First-principles data

ScMgSi (space group Pnma, No. 62) / DFT (PBE) / formation energy: -0.5 eV per atom
BaSrBi (space group I4/mmm) / r2SCAN+rVV10 / formation energy: -1.0 eV per atom
CaTi2O2(AsO4)2 (space group Fdd2, No. 43) / r2SCAN meta-GGA / formation energy: -2.4 eV per atom
CsMnF4 (space group P-62m, No. 189) / r2SCAN+U+rVV10 / formation energy: -2.9 eV per atom